## Si₂N₂O in Cmc2₁, No. 36
MS2 results
hole effective mass mh* harmonically averaged over directions: 2.384 m_e

## wurtzite AlP in P63mc
GLLB-SC results
hole effective mass mh* harmonically averaged over directions: 0.509 m_e

## Cd₄Zn₃Se₇ (cadmium zinc selenide) in Imm2, No. 44
PBE results
hole effective mass mh* harmonically averaged over directions: 0.202 m_e

## high quartz (SiO₂), +1.5% biaxial strain parallel to (101̄0), zero out-of-plane strain
SCAN results
remark: doubtful
hole effective mass mh* harmonically averaged over directions: 2.758 m_e

## Cu₂InAlO₄ (copper indium aluminum oxide) in P3̄m1, No. 164, ε_biax = +0.8% in the (0001) plane
PBE results
remark: doubtful
hole effective mass mh* harmonically averaged over directions: 3.148 m_e

## Sc₅InN₆ (scandium indium nitride) in C2/m, No. 12, +3% biaxial strain parallel to (001), zero out-of-plane strain
PBEsol results
hole effective mass mh* harmonically averaged over directions: 0.517 m_e
average in-plane stress (tensile positive): 12.54 GPa

## Al₃InN₄ (aluminum indium nitride) in Cm, No. 8, uniaxial strain ∥ [010]: +0.75%
PBEsol results
remark: doubtful
hole effective mass mh* harmonically averaged over directions: 0.916 m_e

## ScYAl2O6 in P-3m1, +1.6% biaxial strain in the (11-20) plane
PBEsol results
hole effective mass mh* harmonically averaged over directions: 1.171 m_e
E_strained − E_unstrained: 5.216 meV/atom
average in-plane stress (tensile positive): 4.872 GPa

## ZrTi₃O₈ (zirconium titanium oxide) in P2, No. 3, uniaxial strain ∥ [001]: +0.8%
GFN1-xTB (tight binding) results
hole effective mass mh* harmonically averaged over directions: 1.397 m_e
E_strained − E_unstrained: 0.386 meV/atom
longitudinal stress in uniaxial tension (+) or compression (−): 1.536 GPa

## H₄MgZnO₄ in C2/m, No. 12
LDA+U results
remark: doubtful
hole effective mass mh* harmonically averaged over directions: 1.308 m_e

## YInAl₂O₆ (yttrium indium aluminum oxide) in P3̄m1, No. 164, lattice fixed to that of ScInAl₂O₆
r²SCAN results
hole effective mass mh* harmonically averaged over directions: 1.632 m_e

## MgZnO2 in R-3m
PBE results
hole effective mass mh* harmonically averaged over directions: 1.165 m_e

## YTaO₄ (yttrium tantalum oxide) in I4̄m2, No. 119, lattice fixed to that of ScTaO₄
vdW-DF2 results
hole effective mass mh* harmonically averaged over directions: 2.304 m_e

## AuCu₅Br₆ (gold copper bromide) in P3m1, No. 156
GFN1-xTB (tight binding) results
hole effective mass mh* harmonically averaged over directions: 3.299 m_e
arithmetic mean of the Voigt and Reuss shear moduli: 9.48 GPa
Young's modulus (Voigt–Reuss–Hill average): 26.65 GPa
second-order elastic constant C11: 56.54 GPa
second-order elastic constant C12: 39.64 GPa

## Cs2Ge2Cl5Br in Cmmm
LDA results
hole effective mass mh* harmonically averaged over directions: 0.056 m_e

## LiS₂O₂Cl in Imm2, No. 44
PBEsol+D3(BJ) results
hole effective mass mh* harmonically averaged over directions: 1.464 m_e

## Li₂SrSnS₄ (lithium strontium tin sulfide) in I4̄2m, No. 121
PBE results
hole effective mass mh* harmonically averaged over directions: 0.800 m_e

## YSc2Ga3N6 in C2
PBEsol results
hole effective mass mh* harmonically averaged over directions: 0.424 m_e

## SrMg₂N₂ (strontium magnesium nitride) in P4mm, No. 99, uniaxial strain ∥ [100]: -1%
TPSS results
hole effective mass mh* harmonically averaged over directions: 1.189 m_e

## Al₂BN₃ in P6₃mc, No. 186, at 4 GPa
r²SCAN results
hole effective mass mh* harmonically averaged over directions: 0.857 m_e

## Pb₂HfTiO₆ (lead hafnium titanium oxide) in P4/mmm, No. 123
PBE results
remark: doubtful
hole effective mass mh* harmonically averaged over directions: 0.459 m_e

## Sn₂GeSiO₈ in Cmmm, No. 65
WC results
hole effective mass mh* harmonically averaged over directions: 1.377 m_e

## Bi₄S₃Te₃ in Cm, No. 8, ε_biax = +2.4% in the (100) plane
PBE+D3(BJ) results
hole effective mass mh* harmonically averaged over directions: 0.357 m_e
E_strained − E_unstrained: 7.450 meV/atom
average in-plane stress (tensile positive): 1.664 GPa

## cristobalite-type BPO4 in I-4, -1.5% uniaxial strain along [110]
PBE results
remark: doubtful
hole effective mass mh* harmonically averaged over directions: 3.843 m_e